At the DFT-r2SCAN level, Si3Ge (P-4m2) with Bi on 1.04% of the Si sites (3.8×10²⁰ cm⁻³) (ordered alloy, periodic array of neutral dopants, site beside 2 Si and 2 Ge, at the undoped r2SCAN lattice, site symmetry mm2, no spin-orbit coupling) (remark: the same calculation in HSE06 missed its lab check; another form is close in energy, and other methods may prefer it; the sampled k-points may miss some valleys) shows a m*e,opt of the undoped host at matched carrier density with jellium compensation of 0.432 m_0 and a bare plasma frequency ωp of the dopant-free host with equally many electrons in jellium of 1.10 eV. At the TASK on r²SCAN geometries level, BP (space group F-43m) doped with 6.7×10²⁰ cm⁻³ S occupying 1.56% of the P sublattice (periodic charge-neutral doping, pristine r2SCAN lattice constants, SOC not included) (remark: the same calculation in HSE06 missed its lab check) shows an optical effective mass m*_opt from rigidly filling the undoped host's conduction band with as many electrons of 0.352 m_0 and an unscreened Drude plasma frequency of the pure host with equivalent rigid-band electron doping of 1.62 eV. At the DFT-r2SCAN level, 3C-SiC (F-43m) containing 1.5×10²¹ cm⁻³ of substitutional S_C (3.12% of the C sublattice) (periodic charge-neutral doping, pristine r2SCAN lattice constants, SOC not included) (remark: the same calculation in HSE06 missed its lab check) shows an optical effective mass m*_opt from rigidly filling the undoped host's conduction band with as many electrons of 0.413 m_0 and an unscreened Drude plasma frequency of the pure host with equivalent rigid-band electron doping of 3.18 eV. At the TASK on r²SCAN geometries level, AlAs (F-43m) with C on 3.12% of the As sites (6.8×10²⁰ cm⁻³) (periodic array of neutral dopants, at the undoped r2SCAN lattice, no spin-orbit coupling) (remark: the same calculation in HSE06 missed its lab check) shows an optical effective mass m*_opt (undoped host, rigid bands, same hole concentration) of 0.554 m_0 and an unscreened plasma energy of the undoped host in the rigid-band approximation at the same hole concentration of 1.30 eV.